DFT (LDA) predicts that a (1 0 0)-oriented surface of tetragonal yttrium oxychloride (d_slab = 9.7 Å) has a VBM depth below vacuum of 6.21 eV.
DD-RSH-CAM gives neutral Ga on the Al site in ordered In0.4Ga0.2Al0.4N (I-4m2) (50-atom supercell) a calculated largest gap near E_F of 2.385 eV and a calculated gap between the highest occupied and lowest unoccupied levels of 2.385 eV.
PET-OMat-S (machine-learned potential) predicts that the (11-20) surface of LaGa2Ge2 (P-3m1) (8.8 Å film) has a surface energy γ of 0.70 J m⁻².
DFT (r2SCAN) predicts that C substituting for B in RuB2 (Pmmn) (1 in 16) has a density of states N(E) averaged over approximately E_F ± 0.4 eV of 0.253 states/eV per atom.
DFT (r2SCAN) gives neutral interstitial H in zincblende beryllium polonide (F-43m) (32-atom supercell) a M_tot per cell of 1 μ_B.
DFT (r2SCAN) gives the (11-20) surface of CdZn3Te4 (R3m) (10.9 Å film) a CBM depth below vacuum of 3.42 eV.
DFT-PBEsol predicts that a (1 1 0)-oriented surface of ordered Hf2.5Ti0.5Rh2 (P4/mmm) (d_slab = 9.2 Å) has a density of states N(E) averaged over approximately E_F ± 0.2 eV of 0.779 states/eV per atom.
hybrid DFT (HSE06) gives ordered ZnSn0.5Si0.25Ge0.25N2 (Pm) (remark: doubtful: it includes the strain energy of another functional's geometry) a mixing energy relative to Zn2SnGeN4 and Zn2SnSiN4 in the Pmn21 structure of 2.638 meV per atom.
DFT (r2SCAN) predicts that a (1 0 0)-oriented surface of BaSr2Pd2 (Cmc21) (d_slab = 4.5 Å) has a ⟨d_NN⟩ of 3.084 Å, a distance between the top and bottom atomic planes of the slab of 3.735 Å and a min. internuclear distance of 3.022 Å.
HSE06+D3(BJ) predicts that N substituting for Se (site 4 of 4) in Zr3S2Se4 (P3m1) (1 in 16) has a calculated largest gap near E_F of 0.854 eV and a calculated gap between the highest occupied and lowest unoccupied levels of 0.000 eV.
r2SCAN+rVV10 predicts that a neutral missing Zr atom in ZrI4 (zirconium tetraiodide) (C2/c) (Zr-rich case, periodic cell with 40 atoms) (remark: doubtful: it includes the strain energy of another functional's geometry) has a formation energy of 6.36 eV.
DFT-PBEsol gives a neutral missing Se atom (site 2 of 2) in PbCd3S3Se (Cm) (32-atom supercell, elemental reference states) a formation energy of 1.98 eV.
DFT-PBEsol predicts that a thin film exposing the (10-10) face of Ni2Zn2Ge (approximately 14 Å thick, indexed in the ordered unit cell, with Pd on the outermost Ni sites) has a workfunction of 4.49 eV.
r2SCAN+rVV10 predicts that a (0 0 1)-oriented surface of CoPSe (cobalt phosphoselenide) (P213) (d_slab = 8.3 Å) has a surface energy γ of 1.40 J m⁻².
mBEEF predicts that Cr7Co (P4/mmm) (intermediate defect pair) (remark: doubtful) has a density of states N(E) averaged over approximately E_F ± 0.4 eV of 0.534 states/eV per atom, a degree of spin polarisation around E_F of 68.20 %, a M_tot per cell of 6.646 μ_B and a max. atomic spin moment m_s of 2.866 μ_B.
BEEF-vdW gives a (11-20)-oriented surface of NaCuBrI (P3m1) (d_slab = 6.5 Å) a VBM depth below vacuum of 5.60 eV.